Formula & Space group & Case & Method & Strain normal to the (0001) plane [%] \\
\hline
MgZn4O5 & R3m & -0.75% biaxial strain in the (0001) plane & GGA-PBE & 0.516 \\
Janus SnSSe & - & -1.2% biaxial strain parallel to (0001) & PBE+D3(BJ) & 1.150 \\
trigonal ZnMgSSe & P3m1 & +3% biaxial strain parallel to (0001) & GGA-PBE & -2.045 \\
hexagonal diamond Si & P63/mmc & -1.5% biaxial strain in the (0001) plane & GGA-PBEsol & 0.579 \\
LiScS2 & P3m1 & +1% biaxial strain in the (0001) plane & PBE+D3(BJ) & -1.042 \\
trigonal SnWS3Se & P3m1 & -2% biaxial strain parallel to (0001) & PBE+D3(BJ) & 2.054 \\
1T-hafnium(IV) selenide & P-3m1 & -0.5% biaxial strain parallel to (0001) & PBE+D3(BJ) & 0.185 \\
rhombohedral GaInAs2 & R-3m & -1.6% biaxial strain parallel to (0001) & GGA-PBE & 2.181 \\